DFT results

Within DD-r2SCAN, the complex formed by a substitutional Pt impurity and a substitutional Al impurity in c-Si (M$_{tot}$ = 0 μ_B at q = +1, M$_{tot}$ = 1 μ_B at q = 0) (remark: such values missed their lab check) is found to have a structural relaxation energy of the q = +1 state from the atomic positions of the q = 0 state of 0.12 eV, a Huang–Rhys factor S for relaxation in charge state +1 from the geometry of charge state 0 of 8.8, an accepting-mode phonon energy ħΩ for charge state +1, along the +1/0 configuration coordinate of 14 meV, a structural relaxation energy of the q = 0 state from the atomic positions of the q = +1 state of 0.13 eV, a Huang–Rhys factor S for relaxation in charge state 0 from the geometry of charge state +1 of 9.4 and an accepting-mode phonon energy ħΩ for charge state 0, along the +1/0 configuration coordinate of 14 meV.
The complex formed by a Li interstitial and O-site C in α-quartz SiO$_{2}$ (M$_{tot}$ = 2 μ_B at q = +1, M$_{tot}$ = 1 μ_B at q = 0, metastable state at q = +1) was studied in HSE06 (remark: a lower electronic state was found; the pair isn't bound at some charges; such values missed their lab check), where its structural relaxation energy of the q = +1 state from the atomic positions of the q = 0 state equals 1.31 eV, its Huang–Rhys factor S for relaxation in charge state +1 from the geometry of charge state 0 equals 24, its accepting-mode phonon energy ħΩ for charge state +1, along the +1/0 configuration coordinate equals 46 meV, its structural relaxation energy of the q = 0 state from the atomic positions of the q = +1 state equals 1.50 eV, its Huang–Rhys factor S for relaxation in charge state 0 from the geometry of charge state +1 equals 25 and its accepting-mode phonon energy ħΩ for charge state 0, along the +1/0 configuration coordinate equals 53 meV.